Crystal & Functional & Remark & Reaction energy (electronic) [eV] & Δ_rG at 200 °C, p_i = 1 bar for every gas [eV] & Δ_rG at 300 °C, p_i = 1 bar for every gas [eV] & Δ_rG at 400 °C, p_i = 1 bar for every gas [eV] \\
\hline
reaction 8/3 WSi2(s) + W(CO)6(g) → 3 SiO2(s) + 7/3 SiC(s) + 11/3 WC(s) & rev-vdW-DF2 & this method missed its lab check, putting depositions too far uphill & -17.52 & -15.44 & -15.01 & -14.57 \\